Calculated properties

AgInGeO4 (I-4) / TASK (remark: doubtful) / directional harmonic mean hole mass ⟨1/m<sub>h</sub>*⟩⁻¹: 4.001 m₀
CsPH<sub>2</sub> (Imm2) / SOGGA / directional harmonic mean hole mass ⟨1/m<sub>h</sub>*⟩⁻¹: 0.611 m₀
ScPbIO6 (P312) / MS1 / directional harmonic mean hole mass ⟨1/m<sub>h</sub>*⟩⁻¹: 0.662 m₀
PbIn<sub>2</sub>CaCl<sub>6</sub> (R3) / r²SCAN / directional harmonic mean hole mass ⟨1/m<sub>h</sub>*⟩⁻¹: 2.677 m₀
PbRbSbCl<sub>6</sub> (P312) / BLYP / directional harmonic mean hole mass ⟨1/m<sub>h</sub>*⟩⁻¹: 3.261 m₀
SbAlF<sub>6</sub> (R-3) / r²SCAN (remark: doubtful) / directional harmonic mean hole mass ⟨1/m<sub>h</sub>*⟩⁻¹: 3.800 m₀
ordered Mg<sub>0.25</sub>Zn<sub>0.75</sub>GeAs<sub>2</sub> (P1) / HISS / directional harmonic mean hole mass ⟨1/m<sub>h</sub>*⟩⁻¹: 0.198 m₀ / ΔH<sub>mix</sub> relative to ZnGeAs<sub>2</sub> (Pna21) and MgGeAs<sub>2</sub> (Pna21): 6.439 meV atom⁻¹
ordered Mg<sub>0.5</sub>Zn<sub>0.5</sub>GeAs<sub>2</sub> (I-4) / GGA-PBEsol / directional harmonic mean hole mass ⟨1/m<sub>h</sub>*⟩⁻¹: 0.070 m₀ / VRH shear modulus G: 30.74 GPa / Hill-averaged Young's modulus: 79.17 GPa / maximum phonon frequency at Γ (simulation cell): 304.9 cm⁻¹ / ΔH<sub>mix</sub> relative to MgGeAs<sub>2</sub> (I-42d) and ZnGeAs<sub>2</sub> (I-42d): 12.37 meV atom⁻¹ / polycrystalline Poisson's ratio ν (Hill average): 0.287
ordered In<sub>0.4</sub>Al<sub>0.6</sub>As<sub>0.6</sub>P<sub>0.4</sub> (Imm2) / vdW-DF-cx / directional harmonic mean hole mass ⟨1/m<sub>h</sub>*⟩⁻¹: 0.213 m₀
Na4AuCl3 (Pm-3m) / r²SCAN (remark: doubtful) / directional harmonic mean hole mass ⟨1/m<sub>h</sub>*⟩⁻¹: 1.589 m₀
Cs2Li2Cd2Te3Se (C2) / GGA-PBEsol / directional harmonic mean hole mass ⟨1/m<sub>h</sub>*⟩⁻¹: 0.445 m₀ / VRH shear modulus G: 12.25 GPa / Hill-averaged Young's modulus: 30.77 GPa / maximum phonon frequency at Γ (simulation cell): 304.3 cm⁻¹ / ΔH<sub>mix</sub> relative to CsLiCdTe<sub>2</sub> (I-4m2) and CsLiCdSe<sub>2</sub> (I-4m2): 6.502 meV atom⁻¹ / polycrystalline Poisson's ratio ν (Hill average): 0.255
ordered Rb<sub>0.5</sub>Na<sub>0.5</sub>Ag<sub>2</sub>AuS<sub>2</sub> (C2/m) / r²SCAN / directional harmonic mean hole mass ⟨1/m<sub>h</sub>*⟩⁻¹: 0.554 m₀ / maximum phonon frequency at Γ (simulation cell): 351.5 cm⁻¹
K2InTlI6 (R3) / GGA-PBEsol / directional harmonic mean hole mass ⟨1/m<sub>h</sub>*⟩⁻¹: 0.952 m₀ / VRH shear modulus G: 4.00 GPa / Hill-averaged Young's modulus: 10.91 GPa / elastic constant C<sub>11</sub>: 21.96 GPa / elastic constant C<sub>12</sub>: 13.98 GPa
SrIn2S2Se2 (Cccm) / r²SCAN / directional harmonic mean hole mass ⟨1/m<sub>h</sub>*⟩⁻¹: 0.837 m₀
Te<sub>2</sub>As<sub>2</sub>S (R-3m) / DFT-LDA (remark: doubtful) / directional harmonic mean hole mass ⟨1/m<sub>h</sub>*⟩⁻¹: 0.232 m₀
MgTl2O2 (R-3m) / DFT-LDA / directional harmonic mean hole mass ⟨1/m<sub>h</sub>*⟩⁻¹: 0.578 m₀
TlY<sub>2</sub>CsSe<sub>4</sub> (P-6m2) / optB88-vdW / directional harmonic mean hole mass ⟨1/m<sub>h</sub>*⟩⁻¹: 0.623 m₀
Cd<sub>6</sub>BeSeTe<sub>6</sub> (R3m) / GGA-PBEsol / directional harmonic mean hole mass ⟨1/m<sub>h</sub>*⟩⁻¹: 0.202 m₀
PNSe (I2<sub>1</sub>2<sub>1</sub>2<sub>1</sub>) / DFT-LDA / directional harmonic mean hole mass ⟨1/m<sub>h</sub>*⟩⁻¹: 0.781 m₀ / VRH shear modulus G: 27.17 GPa / Hill-averaged Young's modulus: 64.01 GPa / polycrystalline Poisson's ratio ν (Hill average): 0.178 / longitudinal sound velocity v<sub>l</sub> (polycrystalline): 4.327 km/s
BiGaO3 (Cm) / AM05 / directional harmonic mean hole mass ⟨1/m<sub>h</sub>*⟩⁻¹: 0.918 m₀
OsAs<sub>4</sub> (C222<sub>1</sub>) / r²SCAN / directional harmonic mean hole mass ⟨1/m<sub>h</sub>*⟩⁻¹: 0.460 m₀
GaInAg<sub>2</sub>GeO<sub>6</sub> (C2) / GGA-PBEsol / directional harmonic mean hole mass ⟨1/m<sub>h</sub>*⟩⁻¹: 1.776 m₀ / VRH shear modulus G: 33.59 GPa / Hill-averaged Young's modulus: 91.29 GPa / maximum phonon frequency at Γ (simulation cell): 634.8 cm⁻¹ / ΔH<sub>mix</sub> relative to Ag<sub>2</sub>In<sub>2</sub>GeO<sub>6</sub> (C2/m) and Ag<sub>2</sub>Ga<sub>2</sub>GeO<sub>6</sub> (C2/m): 12.80 meV atom⁻¹ / polycrystalline Poisson's ratio ν (Hill average): 0.359
ordered HgAl<sub>0.5</sub>Ga<sub>1.5</sub>Se<sub>2</sub> (Cm) / GGA-PBEsol / directional harmonic mean hole mass ⟨1/m<sub>h</sub>*⟩⁻¹: 0.393 m₀ / maximum phonon frequency at Γ (simulation cell): 396.9 cm⁻¹ / ΔH<sub>mix</sub> relative to HgGa<sub>2</sub>Se<sub>2</sub> (C2/m) and HgAl<sub>2</sub>Se<sub>2</sub> (C2/m): -5.680 meV atom⁻¹
GdFClI (R3m) / HSE06+D3(BJ) (remark: doubtful) / directional harmonic mean hole mass ⟨1/m<sub>h</sub>*⟩⁻¹: 0.652 m₀